crystal; system; method; remark; result
thermal ALD of Ni on Ni(111) from NiCp(NO), then chd; doses: 10 Pa for 2 s then 100 Pa for 10 s, with 5 s purges, chd: 1,3-cyclohexadiene; a mean-field microkinetic model on optB88-vdW//rev-vdW-DF2 (worse than guessing on published processes); "this model missed its lab check; the model has no sink for the precursor's carbon, so any that stays limits growth; no growth of Ni, with solid Ni3N (which is unstable to its elements at 300 °C, and so stands for an impure film) favoured; that may be false, as this functional puts deposition too far uphill"; net Ni growth per cycle (100 °C) 0.00 atoms/nm²
NiSi thermal ALD (Ni(PF3)4 pulse, then Si3H8 pulse) on the Ni/Si-terminated (010) face of NiSi, axes b < a < c; doses: 10 Pa for 2 s then 100 Pa for 10 s, with 5 s purges; a mean-field microkinetic model on r²SCAN+rVV10//rev-vdW-DF2 (worse than guessing on published processes); "this model missed its lab check; no growth of NiSi; that may be false, as this functional puts deposition too far uphill"; "net Ni growth per cycle (100 °C) 0.00 atoms/nm²; net Si growth per cycle (100 °C) 0.00 atoms/nm²; net Ni growth per cycle (200 °C) 0.00 atoms/nm²; net Si growth per cycle (200 °C) 0.00 atoms/nm²; net Ni growth per cycle (300 °C) 0.00 atoms/nm²; net Si growth per cycle (300 °C) 0.00 atoms/nm²"